Simulation summary

hexagonal titanium diboride (TiB₂) (No. 191), In atom occupying a Ti lattice site (In_Ti), chemical potentials bounded by the elemental phases or spontaneous vacancy formation, competing compounds not considered by r2SCAN (remark: not checked against measurements; may not be converged with the cell's size) => solution energy of In under Ti-rich conditions, relative to bulk In 6.91 eV, solution energy of In under B-rich conditions, relative to bulk In 3.55 eV
tetragonal Ta₄N₅ (No. 87), Y interstitial defect (Yᵢ) by RPBE on r²SCAN geometries (remark: not checked against measurements) => Y defect formation energy (reference: elemental bulk Y) 0.36 eV
an extra K atom in amorphous HfAl2O5, charge +1, Fermi level at mid-gap, mean over cells' lowest sites by r2SCAN (remark: not checked against measurements; a learned potential made the glass; the glass settled further in some cells) => solution energy with respect to elemental bulk K -1.32 eV, incorporation energy relative to an isolated K atom -2.17 eV
orthorhombic zirconium disilicide (ZrSi₂) (No. 63), Mg atom occupying a Zr lattice site (Mg_Zr), chemical potentials bounded by the elemental phases or spontaneous vacancy formation, competing compounds not considered by RPBE on r²SCAN geometries (remark: not checked against measurements) => solution energy of Mg under Zr-rich conditions, relative to bulk Mg 2.48 eV, solution energy of Mg under Si-rich conditions, relative to bulk Mg 0.82 eV
cubic trinickel silicide (Ni₃Si) (No. 221), Cr atom occupying a Ni lattice site (Cr_Ni) by optB86b-vdW on r²SCAN geometries (remark: not checked against measurements) => Cr impurity formation energy, referenced to bulk Cr and bulk Ni 0.94 eV
added Mo atom in a-Zr₂Al₂O₇, +5 charge state, Fermi level at the middle of the gap, averaged over supercells using the most stable site in each by PBEsol on r²SCAN geometries (remark: not checked against measurements; a learned potential made the glass) => solution energy with respect to elemental bulk Mo 1.59 eV, incorporation energy relative to an isolated Mo atom -5.52 eV
orthorhombic titanium disilicide (TiSi₂) (No. 63), B interstitial defect (Bᵢ), ground-state configuration, B adjacent to 3 Si and 2 Ti, for B₂H₆ reacting to give dissolved B and free H₂ by r2SCAN (remark: not checked against measurements) => heat of solution without zero-point correction 2.43 eV, E_sol (with ZPE) 2.12 eV
cubic ruthenium monosilicide (RuSi) (No. 221), Fe atom occupying a Si lattice site (Fe_Si), chemical potentials bounded by the elemental phases or spontaneous vacancy formation, competing compounds not considered by optB86b-vdW on r²SCAN geometries (remark: not checked against measurements) => solution energy of Fe under Ru-rich conditions, relative to bulk Fe 0.41 eV, solution energy of Fe under Si-rich conditions, relative to bulk Fe 1.02 eV
interstitial Rh atom in a-SiOₓ (x = 1.75), -1 charge state, Fermi level at the middle of the gap, averaged over supercells using the most stable site in each by PBEsol on r²SCAN geometries (remark: not checked against measurements; the glass is a bond-switching model) => solution energy with respect to elemental bulk Rh 2.64 eV, incorporation energy relative to an isolated Rh atom -4.04 eV
hexagonal molybdenum phosphide (MoP) (No. 187), Fe atom occupying a P lattice site (Fe_P), chemical potentials bounded by the elemental phases or spontaneous vacancy formation, competing compounds not considered by r2SCAN (remark: not checked against measurements) => solution energy of Fe under Mo-rich conditions, relative to bulk Fe 1.74 eV, solution energy of Fe under P-rich conditions, relative to bulk Fe 3.16 eV
cubic ruthenium aluminide (RuAl) (No. 221), Zr atom occupying an Al lattice site (Zr_Al) by RPBE on r²SCAN geometries (remark: not checked against measurements) => Zr impurity formation energy, referenced to bulk Zr and bulk Al -0.03 eV
TiSi (Pnma), Fe on Si's site by RPBE on r²SCAN geometries (remark: not checked against measurements) => Fe impurity formation energy, referenced to bulk Fe and bulk Si 1.45 eV
an extra Bi atom in amorphous TaC, relaxed from the largest voids, mean over sites by r2SCAN (remark: not checked against measurements; a learned potential made the glass; the glass settled further at some sites) => solution energy with respect to elemental bulk Bi 2.64 eV
MoC (P-6m2), Mg on Mo's site by PBEsol on r²SCAN geometries (remark: not checked against measurements) => Mg impurity formation energy, referenced to bulk Mg and bulk Mo 3.72 eV
tetragonal AlTiN₂ (No. 141), Cl interstitial defect (Clᵢ), most stable site, Cl replaces N and kicks it off its lattice site, Cl bonded to 3 Al, 3 Ti and 5 N, displaced N off-lattice, Cl from HCl releasing H₂ by r2SCAN (remark: not checked against measurements; the small cell strains the interstitial, raising its energy) => heat of solution without zero-point correction 8.49 eV, E_sol (with ZPE) 8.51 eV
hexagonal tungsten carbide (WC) (No. 187), In atom occupying a W lattice site (In_W), chemical potentials bounded by the elemental phases or spontaneous vacancy formation, competing compounds not considered by optB86b-vdW on r²SCAN geometries (remark: not checked against measurements) => solution energy of In under W-rich conditions, relative to bulk In 5.94 eV, solution energy of In under C-rich conditions, relative to bulk In 5.45 eV